Simulation summary

## MnIr3Al2 (space group #164)
r2SCAN results
remark: metallic, and in good metals electrons carry most of the heat
bulk/shear modulus ratio: 1.85
longitudinal elastic wave velocity (vl): 5.46 km s⁻¹
speed of sound (transverse waves): 3.06 km s⁻¹
vm: 3.40 km s⁻¹
TD: 424 K
theoretical minimum κL: 1.1 W m-1 K-1

## LaAlSn2 (space group #123)
r2SCAN results
hyperbolic bandwidth: 0.00 eV
mean imaginary part of the interband dielectric function from 800 to 2500 nm: 59

## MgCoIn (space group #47)
r2SCAN results
spectral reflectance R(λ) at 450 nm: 52 %
spectral reflectance R(λ) at 550 nm: 56 %
spectral reflectance R(λ) at 633 nm: 57 %
spectral reflectance R(λ) at 650 nm: 59 %

## CrFeB (space group C2/m)
r2SCAN results
average Bader volume per Cr atom: 9.4 Å³
average Bader volume per Fe atom: 10.4 Å³
average Bader volume per B atom: 8.3 Å³

## ordered MgTe0.5Se0.5 (space group #166)
HSE06 results
calculated band gap Eg: 1.17 eV

## LaYPt2Si2 (space group #164)
r2SCAN results
NN Pt–Si separation: 2.41 Å
NN Y–Pt separation: 3.12 Å
NN La–Si separation: 3.27 Å

## La7AgMn8O24 (space group Pm-3m)
r2SCAN+U results
Ag-4d N(EF) per eV per Ag atom: 0.001
La-5d N(EF) per eV per La atom: 0.002
La-4f N(EF) per eV per La atom: 0.001
Mn-3d N(EF) per eV per Mn atom: 0.21
O-2p N(EF) per eV per O atom: 0.050

## ZrTaCr (space group #74)
r2SCAN results
Cr-site μ_spin magnitude (incl. SOC): 2.39 μB

## Sc8Ni2Ag (space group #12)
r2SCAN results
total magnetic moment per atom: 0.00 Bohr magnetons per atom

## LaNi2O4 (space group #15)
r2SCAN+U results
effective mass of conduction electrons along a direction inclined 5° to the reciprocal lattice vector a*: 0.56 mₑ
electron effective mass along [010]: 0.70 mₑ
effective mass of electrons at an angle of 5° to the crystallographic c axis: 3.8 mₑ

## AgCuHfSe3 (space group #63)
r2SCAN results
energy above hull (E_hull): 60 meV/atom
atomisation energy per atom: 4.24 eV atom⁻¹
density: 7.85 g/cm³
formation energy with SOC: -0.789 eV atom⁻¹

## La3Pd4Au2 (space group C2/m)
r2SCAN results
color coordinate L*: 73
CIE 1976 a* coordinate: -1
CIE b*: -2
CIELAB chroma: 3